| compound | case | theory | remark | result |
|---|---|---|---|---|
| amorphous SiO2 with 4.1 OH per nm² | band of the rock of CH2 bonded to C and N (mixed with the rock of CH3 bonded to C; the lower in wavenumber of 2 such; 3 modes per cell) at the reacting site before the step O-H* + O-Hf(NEtMe)3* → (O)2Hf(NEtMe)2* + HNEtMe (earlier: Hf(NEtMe)4 binds at O-H and loses NEtMe as HNEtMe), 1.5 nm² cell | rev-vdW-DF2 | such values missed their lab check in r2SCAN+rVV10; one small patch, and a learned potential made the glass | mean harmonic wavenumber weighted by IR intensity 773 cm-1 |
| Si-I | vacancy next to the H interstitial (Vac(Si)–H(i)), charge 0, Cs symmetry, local vibrational mode: the 3rd highest of 3, a bend or wag of H across its bond to Si | r2SCAN | - | ω_harm 590 cm-1; harmonic frequency calculated in the 64-atom host supercell with one k-point 590 cm-1 |